* LaPd4P2 (P42/mnm): DFT (r2SCAN) perceptual lightness L* 75, CIELAB a* 3, CIELAB b* 0.00, CIE 1976 a,b chroma 3
* Sc2AgSi2 (P4/mbm): DFT (r2SCAN) perceptual lightness L* 75, CIELAB a* 0.00, CIELAB b* 1, CIE 1976 a,b chroma 1